Simulation summary

Pnma YAlO3(001) on Pnma NdGaO3(100) by r2SCAN+rVV10 -> interface separation energy 3.80 J/m2, shortest film–substrate distance 1.86 Å, interfacial dipole -0.0737 eV
P-3m1 Sc2C(01-11) on Imma SiB3(010) by r2SCAN+rVV10 with HSE06 band edges (remark: this method failed a lab check: a barrier's change between two metals on one substrate) -> n-type Schottky barrier height 0.629 eV, p-type Schottky barrier height 1.56 eV
Pnma SrZnO$_{2}$ (001)/R$\bar{3}$ La$_{4}$Ti$_{3}$O$_{12}$ (0001) stack by r2SCAN+rVV10 -> interface separation energy 1.16 J/m2, shortest film–substrate distance 2.34 Å, interfacial dipole 0.954 eV
P42/mnm IrO2(100) on Fd-3m Ca2Ta2O7(110) by r2SCAN+rVV10 (remark: this method failed a lab check: work of separation) -> interface separation energy 1.09 J/m2
W (110) deposited on V-terminated 211 MAX-type V$_{2}$AlC (0001) by r2SCAN+rVV10 -> work of interfacial separation per unit area 5.87 J/m2, metal–substrate work of adhesion W$_{a}$ (not exceeding 2σ_metal) 5.87 J/m2, contact angle θ 59.9 deg, separation between the metal and substrate slabs 2.26 Å
ScTi2C3 (space group I4/mmm) by r²SCAN -> bulk modulus B 220 GPa
Fm-3m ZrB12(110) on Pna21 MgSiN2(010) by r2SCAN+rVV10 with HSE06 band edges (remark: this method failed a lab check: a barrier's change between two metals on one substrate) -> n-type Schottky barrier height 2.27 eV, p-type Schottky barrier height 3.31 eV
Pm-3m HfRu(110) on Fm-3m CdF2(111), fit 2 by r2SCAN+rVV10 (remark: this method failed a lab check: work of separation) -> interface separation energy 2.12 J/m2